Computed values

monoclinic ZnSr2PAs(100) surface [P21/m, monoclinic], 14.1 Å thick film; HSE06; valence band maximum below the vacuum level: 3.36 eV